Compound, Case, Functional, Remark, "Core-level Hf 4f7/2 binding energy (from the vacuum level of the adsorbate-free surface, calibrated to one measured line) [eV]"
clean (001)-oriented monoclinic HfO₂ surface, "surface Hf atom (bonded to 4 O, and to 5 C of the adsorbate; 0.7 Å below the adsorbate-free surface's top heavy atom) beside intact adsorbed Ru(EtCp)2, 0.95 nm⁻² coverage", HSE06 ΔSCF on r²SCAN+rVV10 geometries, "its lab check passed, but had no case like this; the surface is metastable, as it has a lower form; partly dissociated, with a bond stretched by over 18%; its calibration, in a metal, may not carry over; a bond of the surface opens; less sure for a transition metal in a compound", 21.82